Au7Cd2Ga2 (C2/m) by PBEsol → average distance from Cd to its 8 nearest neighbors 2.944 Å